Task: estimate the r2SCAN+U result for MnIn(BO3)2 in P-1 (at 600 K).
Answer: grain-interior phonon thermal conductivity parallel to a at 100 nm grain size 5.6 W/(m·K), κ<sub>L</sub> ∥ b (within one 100 nm grain) 4.6 W/(m·K) and lattice thermal conductivity along the c axis within a single 100 nm grain 4.0 W/(m·K)

Q: What does r2SCAN give for AgCu2PS4 in Pmn21 (remark: signs depend on the cell's orientation)?
A: The piezoelectric charge constant (d<sub>15</sub>) is 4.9 pC/N, the piezoelectric charge constant (d<sub>24</sub>) is 3.8 pC/N, the piezoelectric charge constant (d<sub>31</sub>) is 2.5 pC/N, the piezoelectric charge constant (d<sub>32</sub>) is 1.1 pC/N and the piezoelectric charge constant (d<sub>33</sub>) is -3.3 pC/N.